Calculated properties

| Compound | Space group | Method | Theoretical electronic band gap [eV] |
|---|---|---|---|
| ψ-In2Au3 | - | PBEsol+D3(BJ) | 0.00 |
| ZrHfO2Se2 | Pmm2 | HSE06@PBE | 1.82 |
| Pd6In2B | Fm-3m | r2SCAN meta-GGA | 0.00 |
| GaAgMg2SeO3 | Cm | GW (G0W0@HSE06) | 2.43 |